Within r2SCAN, BaCdAl2Si (Imm2) is found to have a formation energy of -0.29 eV per atom. F6Ge4S (R3, no. 146) (under 6 GPa pressure) was studied in HSE06+D3(BJ) (remark: doubtful: it relaxed to a cell whose proportions differ from the given one's by over 8%), where its calculated smallest valence-to-conduction band gap at the same k-point equals 3.989 eV. monoclinic Ag2CO3 (under 8 GPa pressure) was studied in PBEsol, where its calculated energy band gap equals 0.56 eV. When Ag2CO3 (monoclinic, P21/m) at ambient pressure is measured, the band gap is 2.5 eV. ordered In0.25Ga0.25Al0.5N (C2/m, no. 12) (under 12 GPa pressure) was studied in r2SCAN, where its calculated energy band gap equals 3.04 eV.